Calculated properties

r2SCAN+rVV10 run on α-PdCl2 in Pnnm finished: field gradient Vzz at Cl = -19.17 10²¹ V/m², asymmetry η of the gradient at Cl = 0.24, quadrupole resonance frequency of ³⁵Cl = 19.12 MHz, quadrupole coupling of ³⁵Cl = 37.88 MHz
r2SCAN run on Ir2BaSi2 in I4/mmm, no. 139 finished: phonon-limited resistivity at 300 K along the best direction = 10.70 μΩ cm, ratio of the highest to the lowest resistivity by direction = 2.26, phonon-limited resistivity at 77 K by Ziman's formula in r2SCAN = 2.72 μΩ cm, rise of the phonon-limited resistivity with temperature at 300 K in r2SCAN = 0.38 % per K, Drude lifetime of the electrons at 300 K in r2SCAN = 25.3 fs, plasma energy in r2SCAN = 3.37 eV
r2SCAN run on cubic trilithium nitride finished: net magnetic moment = 0.00 μB/atom
vdW-DF3-opt2 run on Au2NaKTe2 in Ibam, no. 72 finished: volume = 32.8 Å³/atom
r2SCAN run on NiSi8 in R3m, no. 160 finished: density = 2.90 g/cm³, energy above competing phases = 73 meV/atom, cohesive energy = 4.71 eV/atom, states at Fermi level = 0.15 per eV per atom
a learned potential, quasi-harmonic to first order, on a structure that the potential relaxed and DFT didn't run on La3Au3Sb4 in I-43d finished: mean linear thermal expansion at 300 K by a learned potential = 11.5 10⁻⁶/K, mean linear thermal expansion from 300 to 1000 K by a learned potential = 11.7 10⁻⁶/K, mean Grüneisen parameter at 300 K by a learned potential = 1.93, thermal pressure coefficient at 300 K by a learned potential = 3.04 MPa/K, thermal expansion along a at 300 K by a learned potential = 11.5 10⁻⁶/K, thermal expansion along b at 300 K by a learned potential = 11.5 10⁻⁶/K
PBE run on Au2Ag2Ba3Li2 in I4/mmm, no. 139 finished: volume = 28.5 Å³/atom
r2SCAN run on LuMgCd2 in Fm-3m finished: phonon-limited resistivity at 300 K along the best direction in r2SCAN = 8.57 μΩ cm, ratio of the highest to the lowest resistivity by direction in r2SCAN = 1, phonon-limited resistivity at 77 K by Ziman's formula in r2SCAN = 1.74 μΩ cm, rise of the phonon-limited resistivity with temperature at 300 K in r2SCAN = 0.347 % per K, Drude lifetime of the electrons at 300 K = 17.0 fs, plasma energy in r2SCAN = 5.80 eV
BEEF-vdW run on Cu8Li15As6 in R-3m, no. 166 finished: net magnetic moment = 0.00 μB/atom
r2SCAN+rVV10 run on CuInSi2As4 in I-4 finished: net magnetic moment = 0.00 μB/atom
r2SCAN+rVV10 run on Ge7Sb2Se10 in R-3m, no. 166 finished: volume = 24.6 Å³/atom
r2SCAN+rVV10 run on Cs2Te5 in Cmcm, no. 63 finished: mean electron effective mass = 0.35 m_e
r2SCAN+rVV10 run on Bi2Ba2Sb in Imm2, no. 44 finished: calculated band gap = 0.00 eV
r2SCAN run on VSr2N3 in C2/c, no. 15 finished: density = 4.63 g/cm³, energy above competing phases = -206 meV/atom, cohesive energy = 5.13 eV/atom
r2SCAN+rVV10 run on YTlTe2 in R-3m, no. 166 finished: formation energy = -1.24 eV/atom
crystal optics for second-harmonic generation (r2SCAN+rVV10's bands, shifted to HSE06's gap) run on SnO2H2 in Fdd2, no. 43, wavelength: 1064 finished: birefringence at 1064 nm = 0.037, shortest phase-matched harmonic = 667 nm
r2SCAN+rVV10 run on TaAgSe2 in P63mc, no. 186 finished: net magnetic moment = 0.00 μB/atom
PBEsol run on scandium monoarsenide in P63/mmc, no. 194 finished: resistivity at 300 K of a square wire 8 nm wide = 52.1 μΩ cm
anisotropic Eliashberg theory in PBEsol run on Zr3Sb in Pm-3n, no. 223 finished: superconducting temperature by anisotropic Eliashberg theory = 11.9 K
r2SCAN run on AlTc2Sc in Fm-3m, no. 225 finished: volume = 15.5 Å³/atom
r2SCAN, of the electrons alone, at long wavelengths run on MoNbCsO6 in P41, no. 76 finished: refractive index = 2.148, birefringence = 0.125
an optimally tuned hybrid (PBE-based, with a spin-orbit correction) run on Ga2NH2Cl4 in P1, no. 1 finished: calculated excess of the least direct gap over the band gap, by the optimally tuned hybrid = 0.16 eV
r2SCAN run on Ni4ThGe12 in Im-3, no. 204 finished: net magnetic moment = 0.00 μB/atom
r2SCAN run on ZrPdSe2 in P3m1, no. 156 finished: static dielectric constant = 33.8
a calculation of effective masses (r2SCAN on HSE06's structure, without spin-orbit coupling) run on TaSbO4 in C2/c, no. 15 finished: hole mass in the lightest direction = 0.57 mₑ, hole mass in the heaviest direction = 1.57 mₑ, holes' distance to the next band at their edge = 1.22 eV, electrons' least distance to the next band, among the states near their edge = 0.03 eV, holes' least distance to the next band, among the states near their edge = 0.96 eV
r2SCAN run on Zr2NH in P3m1, no. 156 finished: volume = 12.5 Å³/atom
r2SCAN run on Li3WO3N in I-43m finished: volume = 9.0 Å³/atom
a learned potential, harmonic, on a structure that the potential relaxed and DFT didn't run on GaAg2Te2Br in I-4m2, no. 119, element: Ag finished: lowest optical phonon at Γ (negative if imaginary) by a learned potential = 23 cm⁻¹, highest phonon at Γ without the LO shift by a learned potential = 239 cm⁻¹, lowest phonon among the waves that double the cell (negative if imaginary) by a learned potential = 14 cm⁻¹, most imaginary phonon (negative, or 0 if there is none) by a learned potential = 0 cm⁻¹, top of the phonon spectrum by a learned potential = 244 cm⁻¹, mean phonon frequency by a learned potential = 108 cm⁻¹
r2SCAN+rVV10 run on Cs4OCl2 in C2/m, no. 12 finished: volume = 34.6 Å³/atom
r2SCAN run on double perovskite WCdBa2O6 in Fm-3m, no. 225 finished: volume = 14.6 Å³/atom
r2SCAN, from the optical spectrum run on NiSrSi2 in Cmcm, no. 63 finished: plasma energy of the free electrons = 4.68 eV
r2SCAN+D4 run on AgH3F4 in R-3 finished: holes' least distance to the next band, among the states near their edge = 0.03 eV, hole mass in the lightest direction = 5.76 mₑ, holes' distance to the next band at their edge = 0.15 eV